Simulation summary

ωB97X-D3(BJ) run on gas-phase proton-transfer reaction CrO2Cl2 + HCOOH → CrO2(HCOO)Cl + HCl finished: Cr-Cl distance (reacting bond in the first reactant) = 2.11 Å, Cr-Cl Mayer bond order (reacting bond in the first reactant) = 1.05, Hirshfeld charge on the Cr in the first reactant = 0.70 e, H-O distance (reacting bond in the second reactant) = 0.97 Å, H-O Mayer bond order (reacting bond in the second reactant) = 0.95
r2SCAN ΔSCF on HSE06 geometries run on amorphous Al2O3 on amorphous InGaZnO4, O atom (bonded to 1 Al at 1.81 Å and 2 In at 2.02 to 2.15 Å; 1.9 Å into the amorphous InGaZnO4 from the interface) in a stack (remark: atoms' shifts narrowly missed their lab check; one small model of the interface) finished: core-level O 1s binding-energy shift (relative to the mean line inside the amorphous InGaZnO4) = -1.07 eV
rev-vdW-DF2 run on the reaction SiF2* → SiF* + F* on Ir(111) finished: Si-F distance in the transition state (breaking bond) = 2.47 Å, magnitude of the transition state's imaginary frequency (rigid slab) = 180 cm-1, net Bader charge on the adsorbate in the transition state = 0.52 e, zero-point correction to the forward barrier = -0.03 eV
r2SCAN on r2SCAN+rVV10 geometries run on bare RuAl(110), intact adsorbed SiCl4, coverage 1.00 per nm² (remark: at best metastable, as a reacted form is lower) finished: work function with the adsorbate = 4.08 eV
r2SCAN run on In-Ga-O in the amorphous phase (In:Ga at. ratio 1:5), O atom (bonded to 2 In and 2 Ga at 1.93 to 2.22 Å), defect-free, melt-quenched sample 2 (remark: such values missed their lab check; a learned potential made the glass) finished: quadrupole coupling C_Q of ¹⁷O = 3.78 MHz, field-gradient asymmetry η = 0.59
r2SCAN+rVV10 run on Hf(OtBu)4 adsorbed on β-Si3N4(0001) with 6.0 F and 6.0 NH per nm², non-dissociative adsorption, θ = 0.67 nm⁻² finished: net Bader charge on the adsorbate = 0.06 e, vacuum level shift on adsorption = -0.39 eV
r2SCAN run on In-Ga-O in the amorphous phase (In:Ga at. ratio 2:1), O atom (bonded to 2 In and 1 Ga; 3.21 Å from the defect) at an O vacancy (charge 0; the missing O was bonded to 2 In and 1 Ga; nearest metals In at 1.5 Å, In at 1.8 Å, Ga at 1.9 Å, Ga at 3.5 Å and In at 3.6 Å) (remark: such values missed their lab check; a learned potential made the glass) finished: quadrupole coupling C_Q of ¹⁷O = 5.00 MHz, field-gradient asymmetry η = 0.41
scalar-relativistic MP2 run on an isolated pair of neutral Ru and Cd atoms, lowest electronic state found, relative to the separate atoms (remark: not checked against measurements) finished: interaction energy (2.6 Å apart) = -0.473 eV
RPBE//rev-vdW-DF2 run on CH3NHCHCH2 adsorbed on CoSi(100) exposing both Co and Si atoms (remark: the same calculation in rev-vdW-DF2 missed its lab check on binding energies) finished: harmonic free energy of adsorption at 10 Pa (200 °C) = 0.74 eV, harmonic free energy of adsorption at 10 Pa (300 °C) = 1.03 eV, harmonic free energy of adsorption at 10 Pa (400 °C) = 1.31 eV
HSE06 on r2SCAN geometries run on β-Ga2O3 (C2/m) with Nb on 4.17% of the Ga sites (1.6×10²¹ cm⁻³), periodic array of neutral dopants, site beside 6 O, at the undoped r2SCAN lattice, site symmetry m, no spin-orbit coupling (remark: this method missed its lab check; dopant states pin the Fermi level, so the carrier count is an estimate) finished: rise of the absorption edge (undoped host with as many electrons in rigid bands) = 0.217 eV, optical effective mass (undoped host with as many electrons in rigid bands) = 0.292 m_e, unscreened plasma energy (undoped host with as many electrons in rigid bands) = 0.547 eV
r2SCAN run on InGaZnO4 (amorphous), In atom (bonded to 5 O; 2.97 Å from the defect) at interstitial H (charge -1; as a hydroxyl; nearest metals Zn at 2.6 Å, Ga at 2.7 Å, In at 2.7 Å, Zn at 2.8 Å and Ga at 2.8 Å) (remark: such values missed their lab check, which had only other elements; a learned potential made the glass; metals trap two of the electrons, and in HSE06 such forms are almost never as stable as charge +1) finished: quadrupole coupling C_Q of ¹¹⁵In = -139 MHz, field-gradient asymmetry η = 0.24
PBEsol ΔSCF on HSE06 geometries run on monoclinic HfO2(001) film on an amorphous SiO2 substrate, O atom (bonded to 4 Hf at 2.11 to 2.52 Å; 2.5 Å from the defect's centre; 2.6 Å into the monoclinic HfO2 from the interface) at an O vacancy (charge 0; 1.5 Å into the monoclinic HfO2 from the interface) in a stack (remark: atoms' shifts narrowly missed their lab check; one small model of the interface) finished: core-level O 1s binding-energy shift (relative to the mean line inside the monoclinic HfO2 without the defect) = 0.28 eV, initial-state part of the O 1s shift (relative to the mean line inside the monoclinic HfO2 without the defect) = 0.42 eV, final-state (screening) part of the O 1s shift (relative to the mean line inside the monoclinic HfO2 without the defect) = -0.14 eV
CCSD(T)//ωB97X-D3(BJ) run on gas-phase ion-pair formation e⁻ + Mo(O)MeCl → MoMeCl⁺ + O⁻ + e⁻ (remark: not checked against measurements; some of this molecule's thresholds have a large triples correction) finished: thermochemical threshold energy at 0 K = 13.51 eV
DD-RSH-CAM run on diamond cubic Si in Fd-3m, Be on Si's site (remark: a further charge may be stable) finished: highest stable charge = 0.00 e, lowest stable charge = -2 e
HSE06 run on W-site Na in free-standing 2H-WS2 single layer (remark: the spin is unsure; such sites, shapes and spins missed their lab check) finished: net spin moment (charge -1) = 2 μB
rev-vdW-DF2 run on BHN(CH3)2_ads on tungsten (110) (remark: this method missed its lab check) finished: formation energy (against BH3(g), NH3(g), CH4(g) and H2(g)) = -1.80 eV
RPBE//r2SCAN+rVV10 run on bare Ti(0001) surface, etch step HF(g) → F (on 3 Ti) + H (on 3 Ti) (HF breaking its H-F bond), A = 1.19 nm² per surface cell (remark: not checked against measurements; its electronic state is in doubt; r2SCAN+rVV10's magnetism here may be an artefact) finished: reaction energy (from the separated reactants to the product) = -3.14 eV
ωB97M-V//ωB97X-D3(BJ) run on gas-phase dissociative ionization e⁻ + Ge(OH)(Me-amd) → Ge(OH)⁺ + Me-amd + 2 e⁻, Me-amd: N,N'-dimethylacetamidinato (remark: not checked against measurements) finished: thermochemical threshold energy at 0 K = 10.40 eV
scalar-relativistic r2SCAN run on an isolated pair of neutral Sr and Au atoms, lowest electronic state found, the interaction energy over the bare nuclei's repulsion (remark: not checked against measurements) finished: screening function (2.4 Å apart) = -0.000133
r2SCAN + T-matrix and Boltzmann transport run on wurtzite AlN in P63mc, P substituting for Al (P_Al), net charge +2 per defect, number density 1 x 10^20/cm^3, scattering by free charge carriers excluded (remark: this method missed its lab check on dopants that give free carriers; the defect's scattering is probably a little low) finished: lattice thermal conductivity at 300 K (perpendicular to c) = 271 W/(m K), lattice thermal conductivity at 300 K (along c) = 241 W/(m K)
RPBE run on perfect crystal of bcc Mo, pulled normal to (321) at 0 K with the lateral lattice held and no shear, in its smallest cell, which allows no slip (remark: not checked against measurements) finished: ideal tensile strength (the highest normal stress) = 39.8 GPa
optB88-vdW//rev-vdW-DF2 run on CH3CN adsorbed on CoAl(110) exposing both Al and Co atoms (remark: the same calculation in rev-vdW-DF2 missed its lab check) finished: adsorption energy (negative if bound) = -2.06 eV, formation energy (against CH4(g), NH3(g) and H2(g)) = 1.23 eV
r2SCAN+rVV10 run on a free-standing (001) film of 2 cation layers cut from θ (C2/m) Al2O3, indexed on a 11.8 × 2.9 × 5.6 Å cell, bare (remark: not checked against measurements; the film left that phase as it relaxed, and what it became depends on the search) finished: excess stress per face along the cell's 2.90 Å edge (positive if tensile) = -2.54 N/m, excess stress per face perpendicular to the cell's 2.90 Å edge (positive if tensile) = 5.23 N/m, magnitude of the shear excess stress per face along the cell's 2.90 Å edge = 0.00 N/m
r2SCAN+rVV10 run on MgCl2(10-14), top Mg atom (originally bonded to 5 Cl) carrying 1 acac (the surface has 1 Cl fewer), A = 1.56 nm² per surface cell finished: Bader charge of the Mg atom = 1.75 e, total Bader charge of the ligands = -0.89 e, outward displacement of the Mg atom = 0.08 Å, length of the Mg atom's shortest bond to the surface = 2.41 Å, number of the Mg atom's remaining bonds to the surface = 4